{"compound": "CSi₇", "space_group": "P4̄m2", "system": "pressure: 5 GPa", "method": "r2SCAN", "lattice constant a [Å]": 3.598, "lattice constant c [Å]": 10.29, "density [g/cm³]": 2.600, "mean distance to the nearest neighbour [Å]": 2.185, "shortest distance from C to its first shell of neighbours [Å]": 2.041, "longest distance from C to its first shell of neighbours [Å]": 2.041}
{"compound": "Mg2CdZnO4", "space_group": "P-4m2", "system": "+1% uniaxial strain along [001]", "method": "M06-SX", "computed band gap [eV]": 3.17}
{"compound": "InN₂Sc", "space_group": "P4̄m2", "system": "[001] axis strained uniaxially by -0.75%", "method": "rSCAN", "volume [Å³ per atom]": 15.0}
{"compound": "GePb₃S₃Se", "space_group": "R3m", "method": "HLE17", "computed band gap [eV]": 1.17}
{"compound": "AsF₅Fr₂O", "space_group": "I4mm", "method": "r2SCAN", "volume [Å³ per atom]": 21.8}
{"compound": "SSr", "space_group": "P6₃/mmc", "experiment": "SSr (NaCl structure, Fm-3m): smallest direct gap = 4.83 eV (2 K, at X)", "method": "HSE06", "computed smallest direct gap [eV]": 3.908}
{"compound": "AgCNO", "space_group": "Cmcm", "system": "under biaxial strain of +1.6% in the (010) plane", "method": "rVV10", "remark": "without LO-TO splitting", "highest zone-center phonon [cm⁻¹]": 2084}
{"compound": "CuMoNbTi", "space_group": "F4̄3m", "system": "under biaxial strain of +0.5% in the (001) plane", "method": "optB88-vdW", "computed band gap [eV]": 0.00}